When As1 Sb1 Y2 (#187) is calculated with DFT (LDA) (remark: doubtful: it includes the strain energy of another functional's geometry), the total energy with respect to the P63/mmc-ordered phase is 36.92 meV atom⁻¹.